Calculated properties

Al$_{5}$In$_{3}$P$_{4}$As$_{2}$Sb$_{2}$ (Cm) was studied in B3LYP (remark: doubtful: it includes the strain energy of another functional's geometry), where its E$_{mix}$ (ref. In$_{4}$P$_{2}$AsSb and Al$_{4}$P$_{2}$AsSb, both Pm) equals 17.08 meV/atom.